Computed values

Within rSCAN, Co1 Cu1 Pt2 (space group P4/mmm) (remark: doubtful: it includes the strain energy of another functional's geometry) is found to have an enthalpy of formation of -0.2 eV per atom.
Cu5PO4Te (space group P4/nmm) was studied in MACE-MPA-0 (machine-learned potential), where its enthalpy of formation equals -0.9 eV per atom.
Al1 C2 Sn1 Ti4 (space group P$\bar{6}$m2) was studied in LAK, where its enthalpy of formation equals -0.7 eV per atom.
Within LDA, Ga1 Sb4 Sc3 Se4 Te8 (space group Pm) (remark: doubtful: it includes the strain energy of another functional's geometry) is found to have an enthalpy of formation of -0.6 eV per atom.
NiGe (nickel monogermanide) (space group P2$_1$3) was studied in SCAN+rVV10, where its enthalpy of formation equals -0.2 eV per atom.
C1 K1 N1 O1 (space group Pbcm) was studied in r2SCAN+rVV10 (remark: doubtful: it includes the strain energy of another functional's geometry), where its enthalpy of formation equals -1.1 eV per atom.
Within r2SCAN, Al5 Ni4 Rh1 (space group P4/mmm) is found to have an enthalpy of formation of -0.8 eV per atom.
GdTlSe2 (space group R-3m) was studied in r2SCAN, where its enthalpy of formation equals -1.6 eV per atom.
Within SG4, S4 Se2 Sn2 Ti1 (space group C2/m) (remark: doubtful: it includes the strain energy of another functional's geometry) is found to have an enthalpy of formation of -0.6 eV per atom.
Within HSE06, Al1 Ir1 Y1 (space group P$\bar{6}$2m) (remark: doubtful: it includes the strain energy of another functional's geometry) is found to have an enthalpy of formation of -1.0 eV per atom.
Fe1 V1 (space group P4/nmm) was studied in HSE06 (remark: doubtful: it includes the strain energy of another functional's geometry), where its enthalpy of formation equals -0.1 eV per atom.
As4 Ti1 (space group Cmmm) was studied in r2SCAN+D3(BJ), where its enthalpy of formation equals -0.3 eV per atom.
Fe5 Ni6 Pd1 (space group Cmmm) was studied in N12 (remark: doubtful: it includes the strain energy of another functional's geometry), where its enthalpy of formation equals 0.0 eV per atom.
Within PBEsol, Co1 Hf2 Rh1 (space group P4/mmm) is found to have an enthalpy of formation of -0.6 eV per atom.
Ag1 In1 Se1 Te1 (space group R3m) was studied in MACE-MPA-0 (machine-learned potential), where its enthalpy of formation equals -0.3 eV per atom.
Pt3 Zn4 (space group R$\bar{3}$m) was studied in HSE06, where its enthalpy of formation equals -0.6 eV per atom.